Calculated properties

At the HSE06 level, a 2D sheet of Hf3Zr2S4Se6 shows an electron affinity of 4.9 eV. At the HSE06 level, the (100) surface of La3Pd [Pnma] (10.8 Å film) (remark: doubtful: it includes the strain energy of another functional's geometry) shows an E_surf of 0.9 J/m².